Computed values

When C on O's site next to Si on Al's site in alpha-Al2O3 (R-3c) (charge +2, C1 symmetry, local vibrational mode: the only one, shared by the defect's C and Si) is calculated with r2SCAN meta-GGA, the share of the mode's kinetic energy (on the defect's C) is 0.68, the share of the mode's kinetic energy (on the defect's Si) is 0.17 and the angle of the motion from the c axis (for the defect's C) is 49 degrees.
When a Ga atom (with a share of the trapped electrons; neighbours O at 1.83 and 1.95 Å; H at 2.14 Å; nearest metal In at 2.68 Å; 2.06 Å from the defect) at an O vacancy holding one H (charge -1; as H on metal; the missing O was bonded to 3 Ga; nearest metals Ga at 1.5 Å, Ga at 2.1 Å, Ga at 2.4 Å, Ga at 3.7 Å and Ga at 3.8 Å) in In-Ga-Zn oxide (amorphous, 1:4:1 metal atomic ratio) is calculated with HSE06 ΔSCF on r2SCAN geometries (remark: not checked against measurements; a learned potential made the glass; metals trap two of the electrons, and in HSE06 such forms are almost never as stable as charge +1; without the cell's charged background, about 0.2 eV higher per unit of positive charge), the core-level Ga 2p binding-energy shift (relative to its element's mean in the defect-free film) is -0.36 eV.
We ran r2SCAN meta-GGA on an In atom (neighbours O at 2.13, 2.14, 2.15 and 2.21 Å; nearest metal Zn at 3.13 Å; 2.16 Å from the defect) with the most spin in its sphere at an O vacancy with one H 3.1 Å away (charge 0; as H on metal; the missing O was bonded to 2 In and 2 Ga; the metals nearest to the vacant site are Zn at 2.2 Å, In at 2.2 Å, In at 2.3 Å, In at 2.5 Å and Ga at 3.6 Å) in In-Ga-Zn oxide (amorphous, 3:2:1 metal atomic ratio) (remark: not checked against measurements; a learned potential made the glass; it may ionize in a larger cell; this method's Ga and In couplings were 30 to 70% too small in two measured radicals; the isotropic part lacks core polarization; this form is never the stable one in HSE06) and found that its isotropic ¹¹⁵In hyperfine coupling is 3254 MHz, its principal ¹¹⁵In hyperfine value (smallest in size) is 3199 MHz, its principal ¹¹⁵In hyperfine value (middle in size) is 3202 MHz and its principal ¹¹⁵In hyperfine value (largest in size) is 3360 MHz.
When an O atom (bonded to 3 In; 3.87 Å from the defect) at an O vacancy with one H 3.5 Å away (charge -1; as H on metal; the missing O was bonded to 1 In, 1 Ga and 1 Zn; the metals nearest to the vacant site are Zn at 1.7 Å, In at 1.9 Å, In at 2.4 Å, Zn at 3.3 Å and In at 3.4 Å) in In-Ga-Zn oxide (amorphous, 2:1:2 metal atomic ratio) is calculated with r2SCAN meta-GGA (remark: not checked against measurements; a learned potential made the glass; it may ionize in a larger cell; metals trap two of the electrons, and in HSE06 such forms are almost never as stable as charge +1; without the cell's charged background, about 0.2 eV higher per unit of positive charge; with the core hole its sign may differ), the initial-state O 1s binding-energy shift (relative to its element's mean in the defect-free film) is -0.47 eV and the initial-state O 1s binding-energy shift (relative to the same atom without the defect) is -0.14 eV.
We ran r2SCAN meta-GGA on Mg on Zr's site next to Mg on Zr's site in monoclinic ZrO2 (P21/c) (charge -2) and found that its Bader charge of O (one atom 3.1 Å from the defect's centre, the lower in value of 2 sorts there) is -1.37 e, its Bader charge of O (one atom 3.1 Å from the defect's centre, the higher in value of 2 sorts there) is -0.77 e, its Bader charge of O (one atom 3.2 Å from the defect's centre) is -1.33 e, its Bader charge of O (one atom 3.8 Å from the defect's centre) is -1.39 e, its Bader charge of O (one atom 3.9 Å from the defect's centre) is -1.38 e and its Bader charge of Zr (one atom 4.0 Å from the defect's centre) is 2.65 e.
When the gas-phase silylation MoHCp(CO)3 + Si2H6 → Mo(SiH3)Cp(CO)3 + SiH4 is calculated with PW6B95-D3(BJ)//ωB97X-D3(BJ) (remark: not checked against measurements), the reaction enthalpy at 298 K is -45.1 kJ/mol.
We ran DFT (PBEsol) on a random distribution of Cu on the Rh sublattice of Rh (metallic rhodium) (Fm-3m) (N_defects/N_sites = 5.8/100) and found that its shortest distance from Cu to the nearest Cu is 2.59 Å, its shortest distance from Cu to the nearest Rh is 2.64 Å and its shortest distance from Rh to the nearest Rh is 2.63 Å.
When an O vacancy near the interface of La-doped HfO2/SiO2 on Si(001) (4.8 Å into the amorphous HfO2 from interface 2, the first interface of SiO2 with HfO2, total charge 0, reaction: the O vacancy + H2 → 2 H on its cations) is calculated with r2SCAN+rVV10 (remark: one path at one site in one model; not checked against measurements), the reverse barrier is 2.25 eV.
When an ordered monolayer of the phosphonic acid C8H19O3P (R-PO(OH)2 → RPO3H* + ½ H2, R = octyl) on pristine Re(0001) (4.36 molecules per square nanometre, with 2 in the computational cell) is calculated with rev-vdW-DF2 (remark: this kind of calculation missed its lab check; such tilts were far too large), the mean tilt of the tails from the surface normal is 41 degrees.
We ran harmonic transition-state theory on rev-vdW-DF2 on *MoO(OH)Cl2 → *MoO2Cl2 + *H on Mo5Si3(110) (Si-terminated) (remark: this method missed its lab check on barriers; a bond is so stretched that an adsorbate may be little more than its pieces) and found that its log10 of the forward rate constant in s⁻¹ (200 °C) is -0.1, its log10 of the forward rate constant in s⁻¹ (300 °C) is 2.2 and its log10 of the forward rate constant in s⁻¹ (400 °C) is 3.9.
We ran HSE06 on r2SCAN geometries on an In atom (bonded to 6 O at 2.07 to 2.37 Å) in amorphous In-Ga oxide (In:Ga = 2:1) (defect-free, quenched sample 8) (remark: such values missed their lab check, which had only other elements; a learned potential made the glass) and found that its quadrupole coupling C_Q of ¹¹⁵In is -208 MHz.
When a single Cu adatom on bare C54-TiSi2(001) is calculated with r2SCAN+rVV10 (remark: this method missed its lab check on barriers; the search for paths was incomplete; a lower site may have been missed; the adatom is metastable, as it's lower once it enters or rearranges the surface; it may sink or react before it hops; the thin slab distorts; the surface is metastable, as it has a lower form), the hopping diffusion barrier in the easiest direction is 1.162 eV.